Simulation summary

crystal & case & theory & remark & Gibbs energy of activation at 25 °C taken as the largest increase from the reactants or any preceding minimum [kJ mol⁻¹] & base-10 logarithm of the per-bond Eyring rate in s⁻¹ at 25 °C and an etchant concentration of 1 mol L⁻¹ \\
\hline
oxidation of the Ge–H bond in the Ge cluster model Ge(GeH₃)₂(OH)-H by peracetic acid in aqueous solution & 3 further explicit waters, etchant at 1 mol/L, one-step oxidation & r²SCAN-D4/SMD//B3LYP-D4 & this method missed its lab check; B3LYP-D4 and ωB97M-V disagree, so the saddle may be misplaced; ωB97M-V's barriers for Ge and SiGe are far above those from measured etch rates & 52.8 & 3.5 \\